- MgHgSe2 [R3m], (11-20) surface, 6.4 Å film: r²SCAN+D3(BJ) E_vac − E_CBM 4.10 eV